Relaxed structures from a DFT study of an O vacancy near the interface of GeO2 on Ge(001)

They can include metastable forms and reference structures, such as a clean host or a free molecule. Learned potentials proposed many of the starting structures, and made any amorphous part.

A periodic cell (Ge124H6O62, charge -1, net moment 1 μB), relaxed in r2SCAN:
192
Lattice="11.3532 0 0 0 11.3532 0 0.4811 -0.3806 28.5721" pbc="T T T"
O 4.985 4.819 0.129
H 4.336 9.277 0.057
O 5.89 0.372 0.543
O 3.144 2.811 0.843
O 8.574 8.249 0.783
H 11.136 5.406 1.005
Ge 7.214 1.312 1.276
Ge 2.035 7.407 1.269
Ge 9.768 9.477 1.31
Ge 1.944 1.644 1.467
Ge 4.27 4.011 1.529
Ge 10.162 4.346 1.513
Ge 3.846 9.161 1.482
Ge 7.422 7.122 1.593
Ge 0.193 8.372 2.64
Ge 3.029 11.162 2.712
Ge 8.612 11.184 2.661
Ge 5.905 2.737 2.802
Ge 0.158 2.753 2.77
Ge 2.937 5.624 2.759
Ge 5.724 8.35 2.844
Ge 8.702 5.594 2.982
Ge 10.062 1.258 4.105
Ge 4.472 1.238 4.159
Ge 1.535 4.196 4.205
Ge 10.186 7.032 4.243
Ge 1.505 9.856 4.15
Ge 7.176 9.852 4.168
Ge 7.244 4.144 4.284
Ge 4.392 6.903 4.277
Ge 3.006 2.715 5.539
Ge 8.689 2.687 5.603
Ge 2.95 8.411 5.586
Ge 8.663 8.447 5.569
Ge 0.103 11.241 5.596
Ge 5.807 5.523 5.697
Ge 0.172 5.583 5.685
Ge 5.839 11.243 5.663
Ge 1.556 1.321 6.978
Ge 10.081 4.134 7.038
Ge 7.257 7.008 7.009
Ge 4.385 9.813 7.027
Ge 7.267 1.306 7.064
Ge 4.385 4.095 7.069
Ge 1.586 7 7.078
Ge 10.051 9.838 7.051
Ge 2.964 -0.098 8.413
Ge 0.162 2.727 8.445
Ge 8.654 5.576 8.427
Ge 5.825 8.403 8.444
Ge 8.66 -0.104 8.5
Ge 5.83 2.708 8.478
Ge 2.994 5.558 8.485
Ge 11.483 8.408 8.463
Ge 4.374 1.296 9.868
Ge 10.103 1.322 9.894
Ge 1.56 4.137 9.898
Ge 7.242 4.176 9.862
Ge 4.431 6.983 9.894
Ge 10.059 6.977 9.879
Ge 1.573 9.832 9.854
Ge 7.22 9.822 9.898
Ge 5.758 -0.127 11.296
Ge 11.528 -0.12 11.29
Ge 2.993 2.724 11.319
Ge 8.681 2.788 11.272
Ge 5.826 5.551 11.322
Ge 11.49 5.567 11.296
Ge 3.004 8.43 11.284
Ge 8.64 8.393 11.308
Ge 7.17 1.39 12.595
Ge 1.602 1.263 12.738
Ge 1.583 7 12.677
Ge 7.218 6.98 12.749
Ge 10.104 9.815 12.691
Ge 4.387 4.16 12.765
Ge 10.092 4.17 12.759
Ge 4.373 9.823 12.797
Ge 8.602 -0.034 13.905
Ge 11.547 2.694 14.112
Ge 11.563 8.397 14.132
Ge 5.81 2.727 14.161
Ge 2.971 5.619 14.158
Ge 8.666 5.61 14.174
Ge 5.765 8.357 14.199
Ge 2.966 -0.122 14.282
Ge 7.295 9.873 15.349
Ge 10.022 1.263 15.391
Ge 1.6 4.125 15.539
Ge 7.179 4.225 15.554
Ge 10.161 6.996 15.578
Ge 4.476 1.262 15.67
Ge 4.323 6.989 15.731
Ge 1.535 9.775 15.737
Ge 9.154 8.972 16.624
Ge 8.847 2.917 16.74
Ge 10.89 10.806 16.747
Ge 5.973 -0.224 16.923
Ge 11.303 5.279 16.913
Ge 3.308 3.032 16.964
Ge 5.728 5.495 17.156
O 9.979 4.16 17.256
Ge 2.942 8.412 17.3
O 4.561 4.165 17.467
H 6.863 0.645 17.811
O 8.364 8.763 18.212
O 10.927 0.263 18.348
O 8.333 2.252 18.314
H 0.484 5.595 18.291
O 2.548 2.61 18.514
O 2.049 7.396 18.546
Ge 4.656 9.765 18.461
O 3.914 -0.195 19.293
O 10.632 7.545 19.37
O 1.15 9.716 19.626
Ge 9.178 8.493 19.747
O 5.509 8.848 19.696
Ge 8.381 3.078 19.845
O 7.003 4.189 19.81
Ge 6.381 7.244 19.795
Ge 0.938 7.987 19.783
Ge 11.189 10.844 19.887
O 9.954 3.796 20.048
Ge 2.833 3.123 20.161
O 4.12 4.313 20.299
O 9.761 9.992 20.456
O 7.946 7.7 20.647
O 1.398 3.938 20.722
Ge 4.053 0.276 20.959
O 0.377 0.7 20.994
Ge 5.712 4.496 20.987
O 8.152 1.932 21.145
O 3.123 1.733 21.165
O 5.739 0.602 21.336
Ge 11.123 3.87 21.342
O 5.903 6.181 21.47
O 1.224 7.565 21.457
O 3.472 10.368 21.997
Ge 6.701 1.826 22.113
O 10.833 5.402 22.083
O 5.952 3.396 22.311
O 5.576 8.466 22.433
O 10.79 2.699 22.588
Ge 11.367 1.056 22.668
Ge 11.71 6.737 22.755
O 10.19 -0.081 23.226
Ge 4.405 9.505 23.206
Ge 6.019 6.98 23.334
O 10.347 7.566 23.522
O 7.667 6.284 23.552
O 1.396 0.99 23.735
O 7.148 1.404 23.728
O 3.464 2.939 23.712
O 4.5 6.056 23.769
O 1.591 6.306 23.917
H 3.847 3.761 24.046
O 3.17 8.636 24.09
O 5.065 10.773 24.23
Ge 9.139 6.673 24.474
Ge 3.144 6.933 24.488
Ge 6.634 0.019 24.646
Ge 2.139 2.297 24.633
O 7.983 10.259 24.584
O 0.976 3.571 24.868
O 5.934 7.991 24.875
Ge 9.577 10.994 24.851
O 10.023 5.249 25.033
O 10.491 9.7 25.564
H 9.54 0.903 25.689
Ge 11.202 4.337 25.94
O 8.613 7.548 25.91
O 2.794 1.601 26.099
O 3.079 6.681 26.232
O 6.494 0.622 26.288
Ge 6.922 7.873 26.277
O 1.686 10.247 26.465
O 10.356 3.022 26.758
Ge 11.543 9.459 26.905
O 0.483 7.751 26.99
Ge 2.637 0.199 27.104
O 0.816 5.117 27.19
O 6.278 6.505 27.16
O 6.703 9.301 27.28
Ge 1.754 6.605 27.399
O 4.176 10.839 27.516
Ge 5.925 10.861 27.498
O 8.089 4.332 27.643
Ge 9.34 3.216 28.185
Ge 6.905 5.417 28.371
O 10.802 9.948 28.423
O 1.74 0.652 28.538
O 8.599 1.636 28.494

A periodic cell (Ge124H6O62, charge -1, net moment 1 μB), relaxed in r2SCAN:
192
Lattice="11.3532 0 0 0 11.3532 0 0.4811 -0.3806 28.5721" pbc="T T T"
O 5.018 4.813 0.127
H 4.392 9.261 0.085
O 5.78 0.547 0.591
O 3.17 2.821 0.832
O 8.578 8.211 0.799
H 11.142 5.403 1.012
Ge 7.203 1.353 1.321
Ge 2.034 7.421 1.266
Ge 9.767 9.451 1.325
Ge 1.982 1.64 1.457
Ge 4.284 4.022 1.537
Ge 10.184 4.337 1.539
Ge 3.87 9.146 1.502
Ge 7.458 7.101 1.691
Ge 0.213 8.386 2.662
Ge 3.083 11.171 2.706
Ge 8.618 11.186 2.652
Ge 0.196 2.744 2.773
Ge 5.927 2.784 2.848
Ge 2.948 5.635 2.762
Ge 5.747 8.357 2.877
Ge 8.761 5.586 3.042
Ge 10.085 1.254 4.105
Ge 4.5 1.254 4.176
Ge 1.568 4.193 4.212
Ge 1.543 9.878 4.154
Ge 7.207 9.859 4.186
Ge 7.275 4.163 4.336
Ge 4.411 6.903 4.295
Ge 10.236 7.044 4.28
Ge 3.05 2.736 5.55
Ge 8.737 2.694 5.616
Ge 2.985 8.431 5.591
Ge 8.706 8.469 5.581
Ge 0.144 11.263 5.601
Ge 0.229 5.592 5.702
Ge 5.841 5.554 5.731
Ge 5.881 11.265 5.673
Ge 1.598 1.345 6.987
Ge 10.131 4.149 7.05
Ge 7.302 7.041 7.03
Ge 4.429 9.833 7.031
Ge 7.314 1.32 7.078
Ge 4.419 4.113 7.092
Ge 1.634 7.018 7.095
Ge 10.096 9.856 7.062
Ge 3.018 -0.068 8.412
Ge 8.714 5.609 8.428
Ge 8.717 -0.078 8.512
Ge 5.887 2.736 8.483
Ge 0.224 2.757 8.458
Ge 3.049 5.594 8.506
Ge 0.184 8.434 8.468
Ge 5.879 8.443 8.458
Ge 1.631 9.861 9.849
Ge 4.432 1.323 9.871
Ge 10.168 1.347 9.9
Ge 1.614 4.171 9.921
Ge 7.305 4.208 9.853
Ge 4.491 7.019 9.903
Ge 10.12 7.003 9.891
Ge 7.27 9.864 9.921
Ge 0.25 -0.089 11.288
Ge 5.821 -0.067 11.321
Ge 3.067 2.757 11.325
Ge 8.758 2.835 11.255
Ge 0.198 5.609 11.324
Ge 5.899 5.586 11.31
Ge 8.703 8.429 11.312
Ge 3.076 8.486 11.278
Ge 7.252 1.465 12.6
Ge 1.677 1.294 12.739
Ge 7.278 7.01 12.745
Ge 1.667 7.053 12.672
Ge 10.175 9.849 12.686
Ge 4.478 4.194 12.761
Ge 10.143 4.194 12.776
Ge 4.417 9.881 12.808
Ge 8.684 0.025 13.879
Ge 0.274 2.725 14.105
Ge 3.054 5.649 14.129
Ge 0.292 8.44 14.124
Ge 5.919 2.808 14.192
Ge 8.722 5.65 14.187
Ge 5.825 8.407 14.168
Ge 3.049 -0.046 14.317
Ge 7.365 9.916 15.286
Ge 10.101 1.3 15.387
Ge 1.698 4.157 15.509
Ge 10.259 6.995 15.55
Ge 4.599 1.34 15.69
Ge 7.286 4.285 15.665
Ge 4.364 7.054 15.697
Ge 1.573 9.844 15.739
Ge 9.21 8.963 16.515
Ge 10.887 10.803 16.745
Ge 8.99 2.947 16.793
Ge 6.08 -0.202 16.901
Ge 11.419 5.294 16.902
Ge 3.426 3.126 16.952
Ge 5.738 5.6 17.145
Ge 2.949 8.443 17.252
O 10.177 4.116 17.368
O 4.503 4.383 17.644
H 6.966 0.584 17.863
O 8.387 8.715 18.083
H 0.673 5.657 18.235
O 8.482 2.172 18.317
Ge 4.739 9.698 18.321
O 10.696 0.138 18.386
O 2.574 2.453 18.36
O 2.119 7.484 18.579
O 10.691 7.445 19.287
O 4.007 11.022 19.25
Ge 6.324 6.968 19.396
O 5.586 8.584 19.42
O 6.656 3.835 19.529
Ge 9.146 8.254 19.589
O 1.022 9.747 19.712
Ge 8.183 2.983 19.82
Ge 0.946 8.003 19.783
Ge 10.935 10.725 19.928
Ge 2.525 2.865 20.052
O 9.516 4.018 20.232
O 7.923 7.188 20.21
O 1.002 3.639 20.368
O 3.748 4.041 20.43
O 9.594 9.712 20.48
Ge 5.428 4.354 20.705
O 5.537 6.087 20.745
Ge 3.908 0.167 20.902
O 11.301 0.678 20.987
O 2.697 1.414 21.005
O 7.967 1.848 21.131
Ge 10.895 3.863 21.29
O 5.494 0.727 21.368
O 1.24 7.577 21.455
O 3.473 10.152 21.879
O 10.898 5.414 22.036
Ge 6.523 1.902 22.125
O 5.894 3.541 22.191
O 10.643 2.746 22.603
O 5.68 8.393 22.575
Ge 11.125 1.072 22.673
Ge 0.428 6.707 22.752
Ge 4.398 9.452 23.176
O 9.915 0.016 23.295
O 3.336 2.73 23.537
O 10.455 7.535 23.597
O 1.188 0.915 23.693
O 7.709 6.417 23.676
O 6.941 1.496 23.752
O 1.712 6.194 23.826
Ge 6.114 7.157 23.764
H 3.849 3.464 23.895
O 4.677 6.105 23.918
O 3.207 8.575 24.105
O 4.975 10.794 24.143
Ge 3.181 6.878 24.522
Ge 2.047 2.166 24.569
Ge 9.239 6.707 24.588
Ge 6.503 0.075 24.662
O 7.858 10.319 24.671
O 0.974 3.506 24.868
Ge 9.452 -0.303 24.956
O 10.023 5.21 25.057
O 6.006 8.187 25.188
O 10.461 9.767 25.546
H 9.421 0.923 25.842
O 2.782 1.468 25.992
Ge 11.206 4.272 25.954
O 8.73 7.61 26.014
O 3.07 6.612 26.244
O 6.352 0.671 26.3
Ge 7.089 7.997 26.534
O 1.683 10.168 26.48
O 10.341 2.974 26.767
O 0.454 7.691 26.811
Ge 11.514 9.404 26.868
Ge 2.635 0.129 27.091
O 0.808 5.072 27.185
O 6.398 6.604 27.316
Ge 1.714 6.586 27.396
O 6.916 9.456 27.485
O 4.171 10.739 27.485
Ge 5.912 10.917 27.572
O 8.127 4.359 27.66
Ge 9.351 3.212 28.214
O 10.813 9.865 28.407
O 1.773 0.662 28.515
O 8.577 1.646 28.51
Ge 6.958 5.404 28.472

A periodic cell (Ge124H6O62), relaxed in r2SCAN:
192
Lattice="11.3532 0 0 0 11.3532 0 0.4811 -0.3806 28.5721" pbc="T T T"
O 4.96 4.829 0.087
H 4.289 9.327 0.064
O 5.773 0.544 0.534
O 3.124 2.805 0.806
O 8.538 8.225 0.759
H 11.105 5.415 1.006
Ge 7.179 1.353 1.301
Ge 2.012 7.438 1.309
Ge 9.727 9.461 1.304
Ge 1.947 1.631 1.468
Ge 4.241 4.014 1.496
Ge 10.144 4.353 1.537
Ge 3.831 9.182 1.5
Ge 7.409 7.112 1.635
Ge 8.562 11.171 2.646
Ge 2.908 5.612 2.75
Ge 0.149 8.381 2.659
Ge 3.014 11.17 2.747
Ge 0.137 2.734 2.756
Ge 5.87 2.768 2.818
Ge 5.696 8.344 2.857
Ge 8.688 5.588 3.015
Ge 10.023 1.246 4.089
Ge 4.454 1.246 4.178
Ge 1.506 4.18 4.199
Ge 7.146 9.844 4.177
Ge 1.472 9.859 4.162
Ge 7.21 4.151 4.307
Ge 4.353 6.892 4.277
Ge 10.164 7.03 4.269
Ge 2.971 2.706 5.546
Ge 8.654 2.67 5.601
Ge 2.91 8.398 5.588
Ge 8.627 8.438 5.582
Ge 11.41 11.236 5.598
Ge 5.764 5.522 5.711
Ge 0.145 5.562 5.689
Ge 5.81 11.234 5.673
Ge 1.512 1.311 6.978
Ge 10.042 4.116 7.037
Ge 7.215 7.001 7.02
Ge 4.346 9.799 7.026
Ge 7.235 1.293 7.071
Ge 4.346 4.083 7.074
Ge 1.551 6.982 7.082
Ge 10.013 9.828 7.057
Ge 11.47 2.708 8.447
Ge 8.606 5.553 8.425
Ge 2.917 11.236 8.407
Ge 5.788 2.688 8.478
Ge 2.951 5.537 8.488
Ge 5.778 8.389 8.453
Ge 11.438 8.386 8.461
Ge 8.619 11.231 8.506
Ge 1.529 9.808 9.848
Ge 4.328 1.273 9.861
Ge 10.056 1.303 9.898
Ge 1.514 4.116 9.896
Ge 7.195 4.153 9.865
Ge 4.386 6.954 9.895
Ge 10.007 6.954 9.871
Ge 7.175 9.807 9.902
Ge 5.706 -0.147 11.296
Ge 11.479 -0.148 11.281
Ge 2.947 2.698 11.31
Ge 8.627 2.76 11.277
Ge 5.774 5.521 11.327
Ge 11.43 5.539 11.286
Ge 2.951 8.395 11.276
Ge 8.582 8.359 11.304
Ge 7.107 1.371 12.606
Ge 1.555 1.233 12.722
Ge 1.519 6.967 12.664
Ge 10.052 9.782 12.674
Ge 4.333 4.121 12.768
Ge 10.036 4.147 12.754
Ge 7.167 6.946 12.754
Ge 4.332 9.774 12.779
Ge 8.546 -0.075 13.888
Ge 11.492 2.661 14.09
Ge 2.905 5.59 14.139
Ge 11.494 8.357 14.121
Ge 2.915 -0.18 14.239
Ge 5.769 2.714 14.186
Ge 8.594 5.559 14.182
Ge 5.692 8.301 14.209
Ge 7.254 9.818 15.336
Ge 9.953 1.243 15.359
Ge 1.529 4.094 15.52
Ge 4.397 1.195 15.63
Ge 7.06 4.267 15.604
Ge 10.092 6.963 15.573
Ge 4.31 6.851 15.734
Ge 1.477 9.741 15.702
Ge 9.099 8.938 16.649
Ge 8.766 2.906 16.69
Ge 10.848 10.798 16.714
Ge 3.223 2.947 16.912
Ge 11.234 5.244 16.901
Ge 5.947 11.105 16.889
Ge 2.87 8.313 17.23
O 9.909 4.128 17.253
Ge 5.643 5.439 17.349
O 4.577 3.95 17.368
H 6.791 0.616 17.827
O 11.025 0.31 18.287
O 8.373 2.179 18.294
H 0.4 5.574 18.286
O 8.293 8.708 18.259
Ge 4.564 9.732 18.364
O 2.458 2.575 18.497
O 1.967 7.369 18.54
O 3.922 -0.199 19.24
O 10.563 7.556 19.526
O 7.177 4.274 19.698
O 5.303 8.728 19.715
O 1.146 9.709 19.651
Ge 8.486 3.071 19.773
Ge 0.909 7.987 19.795
Ge 9.168 8.607 19.754
Ge 11.239 10.909 19.829
O 10.07 3.758 20.013
Ge 2.855 3.131 20.092
O 4.145 4.334 20.115
O 9.749 10.137 20.371
Ge 5.767 4.526 20.709
O 1.492 3.958 20.801
Ge 6.251 7.822 20.793
Ge 4.125 0.313 20.875
O 7.974 7.993 20.888
O 0.471 0.736 20.952
O 3.24 1.777 21.139
O 8.198 1.987 21.124
O 5.809 0.59 21.304
Ge 11.19 3.86 21.34
O 5.853 6.194 21.291
O 1.26 7.563 21.466
O 3.603 10.302 21.859
Ge 6.715 1.906 22.034
O 5.941 3.474 22.095
O 10.866 5.381 22.109
O 5.746 8.383 22.518
Ge 11.457 1.061 22.63
O 10.845 2.691 22.587
Ge 0.41 6.714 22.749
O 10.301 -0.099 23.184
Ge 4.45 9.575 23.172
O 10.427 7.549 23.574
O 1.503 0.99 23.677
O 7.077 1.562 23.695
O 7.725 6.32 23.697
O 3.534 2.935 23.765
Ge 6.131 7.026 23.791
O 4.635 6.112 23.943
O 1.684 6.286 23.886
O 3.298 8.621 24.031
O 5.154 10.814 24.139
H 4.015 3.639 24.216
Ge 3.162 6.948 24.547
O 8.033 10.385 24.501
Ge 6.691 0.14 24.612
Ge 2.189 2.276 24.65
Ge 9.269 6.695 24.6
Ge 9.653 -0.297 24.807
O 0.995 3.523 24.885
O 10.08 5.238 25.108
O 6.068 8.213 25.073
H 9.637 0.989 25.61
O 10.482 9.733 25.558
Ge 11.264 4.295 25.999
O 8.731 7.616 25.994
O 2.802 1.565 26.121
O 6.514 0.676 26.261
O 3.099 6.758 26.275
O 1.689 10.209 26.432
Ge 7.086 7.988 26.489
O 10.379 3.01 26.803
O 0.473 7.721 26.894
Ge 11.538 9.438 26.892
Ge 2.666 0.134 27.093
O 0.909 5.097 27.2
O 6.371 6.566 27.192
O 4.23 10.732 27.322
Ge 1.753 6.636 27.448
O 6.903 9.439 27.426
Ge 5.955 10.934 27.502
O 8.083 4.336 27.633
Ge 9.328 3.223 28.214
Ge 6.911 5.403 28.413
O 10.802 9.904 28.41
O 8.581 1.645 28.507
O 1.803 0.536 28.551

A periodic cell (Ge124H6O62, charge +1, net moment 1 μB), relaxed in r2SCAN:
192
Lattice="11.3532 0 0 0 11.3532 0 0.4811 -0.3806 28.5721" pbc="T T T"
O 4.953 4.835 0.085
H 4.279 9.33 0.064
O 5.747 0.577 0.548
O 3.121 2.804 0.806
O 8.534 8.219 0.758
H 11.102 5.414 1.006
Ge 7.173 1.357 1.309
Ge 2.005 7.437 1.313
Ge 9.723 9.456 1.303
Ge 1.946 1.629 1.465
Ge 4.237 4.015 1.493
Ge 10.141 4.351 1.538
Ge 3.827 9.179 1.501
Ge 7.409 7.106 1.641
Ge 8.556 11.166 2.643
Ge 2.904 5.608 2.748
Ge 0.145 8.38 2.662
Ge 3.013 11.168 2.745
Ge 0.135 2.729 2.752
Ge 5.868 2.772 2.821
Ge 5.694 8.339 2.857
Ge 8.69 5.584 3.02
Ge 10.023 1.238 4.085
Ge 4.455 1.241 4.174
Ge 1.506 4.172 4.195
Ge 7.146 9.836 4.176
Ge 1.473 9.855 4.161
Ge 7.213 4.147 4.309
Ge 4.354 6.884 4.275
Ge 10.168 7.024 4.27
Ge 2.972 2.698 5.541
Ge 8.656 2.662 5.596
Ge 2.911 8.391 5.584
Ge 8.629 8.429 5.579
Ge 11.411 11.228 5.594
Ge 5.765 5.514 5.71
Ge 0.148 5.553 5.687
Ge 5.811 11.228 5.669
Ge 1.517 1.3 6.973
Ge 10.047 4.105 7.032
Ge 7.221 6.99 7.016
Ge 4.35 9.79 7.021
Ge 7.24 1.282 7.065
Ge 4.348 4.07 7.069
Ge 1.556 6.971 7.077
Ge 10.018 9.817 7.053
Ge 11.473 2.695 8.44
Ge 8.612 5.54 8.42
Ge 5.782 8.375 8.443
Ge 2.92 11.223 8.402
Ge 5.792 2.676 8.471
Ge 2.956 5.525 8.482
Ge 11.445 8.374 8.455
Ge 8.623 11.22 8.499
Ge 1.535 9.794 9.844
Ge 4.335 1.257 9.854
Ge 10.065 1.287 9.889
Ge 1.519 4.1 9.886
Ge 7.201 4.138 9.855
Ge 4.391 6.941 9.886
Ge 10.018 6.94 9.866
Ge 7.183 9.786 9.888
Ge 2.949 2.679 11.3
Ge 8.633 2.743 11.262
Ge 5.782 5.509 11.315
Ge 11.442 5.522 11.279
Ge 8.597 8.35 11.296
Ge 2.957 8.377 11.269
Ge 5.711 11.176 11.278
Ge 11.485 11.189 11.276
Ge 7.126 1.328 12.577
Ge 1.561 1.213 12.716
Ge 4.339 4.109 12.748
Ge 10.045 4.124 12.738
Ge 7.176 6.932 12.738
Ge 1.527 6.953 12.66
Ge 10.063 9.767 12.676
Ge 4.334 9.759 12.773
Ge 8.557 -0.094 13.893
Ge 5.746 2.644 14.129
Ge 11.497 2.641 14.078
Ge 2.9 5.553 14.135
Ge 11.504 8.338 14.122
Ge 8.629 5.568 14.157
Ge 5.731 8.31 14.194
Ge 2.916 11.15 14.24
Ge 9.992 1.198 15.359
Ge 7.272 9.809 15.359
Ge 1.521 4.07 15.519
Ge 7.17 4.113 15.482
Ge 4.407 1.166 15.629
Ge 10.108 6.95 15.585
Ge 4.244 6.946 15.696
Ge 1.487 9.714 15.71
Ge 8.833 2.844 16.719
Ge 9.108 8.912 16.673
Ge 10.865 10.762 16.731
Ge 3.205 2.91 16.894
Ge 11.246 5.232 16.91
Ge 5.96 11.101 16.901
Ge 5.633 5.332 16.958
O 4.541 3.979 17.336
O 9.902 4.134 17.254
Ge 2.869 8.341 17.303
H 6.804 0.624 17.828
O 11.023 0.3 18.287
O 8.363 2.193 18.319
H 0.419 5.563 18.291
O 8.305 8.665 18.276
Ge 4.588 9.756 18.407
O 2.476 2.537 18.48
O 1.985 7.355 18.579
O 3.922 -0.178 19.256
O 7.072 4.29 19.628
O 10.574 7.534 19.55
O 1.143 9.697 19.631
O 5.361 8.766 19.727
Ge 8.423 3.134 19.777
Ge 0.914 7.978 19.83
Ge 9.177 8.583 19.778
Ge 11.239 10.9 19.834
O 9.979 3.873 20.034
Ge 2.816 3.129 20.08
O 4.101 4.334 20.077
O 9.75 10.124 20.37
O 1.426 3.965 20.714
Ge 5.705 4.545 20.703
Ge 6.26 7.852 20.843
Ge 4.104 0.337 20.898
O 0.478 0.73 20.943
O 7.986 7.977 20.918
O 3.199 1.794 21.149
O 8.15 2.06 21.133
O 5.777 6.225 21.212
O 5.784 0.64 21.314
Ge 11.148 3.892 21.329
O 1.268 7.584 21.501
O 3.605 10.303 21.86
Ge 6.678 1.955 22.057
O 5.906 3.527 22.103
O 10.88 5.4 22.138
O 10.818 2.694 22.546
Ge 11.459 1.076 22.618
O 5.758 8.4 22.557
Ge 0.422 6.728 22.787
O 10.309 -0.085 23.181
Ge 4.444 9.598 23.193
O 1.514 1.017 23.65
O 10.443 7.566 23.609
O 7.043 1.612 23.715
O 7.73 6.367 23.73
O 3.521 2.978 23.779
O 1.706 6.289 23.906
Ge 6.148 7.078 23.874
O 4.663 6.15 23.983
O 3.302 8.639 24.055
O 5.149 10.853 24.133
H 4.061 3.593 24.289
O 8.032 10.426 24.487
Ge 6.686 0.172 24.622
Ge 9.281 6.721 24.637
Ge 3.174 6.964 24.577
Ge 2.183 2.288 24.653
Ge 9.656 -0.268 24.805
O 0.957 3.508 24.875
O 10.074 5.251 25.128
O 6.087 8.279 25.133
H 9.646 1.024 25.599
O 10.467 9.758 25.566
Ge 11.258 4.297 26.009
O 8.748 7.642 26.032
O 2.803 1.568 26.115
O 6.515 0.689 26.276
O 3.109 6.777 26.302
O 1.685 10.215 26.423
Ge 7.111 8.02 26.546
O 10.374 3.013 26.814
O 0.471 7.725 26.879
Ge 11.535 9.444 26.888
Ge 2.667 0.134 27.088
O 0.921 5.096 27.195
O 6.384 6.584 27.207
O 4.232 10.731 27.313
Ge 1.745 6.643 27.454
O 6.928 9.47 27.483
Ge 5.952 10.952 27.518
O 8.076 4.334 27.636
Ge 9.32 3.222 28.22
Ge 6.908 5.402 28.419
O 10.809 9.898 28.415
O 1.805 0.533 28.548
O 8.577 1.642 28.515
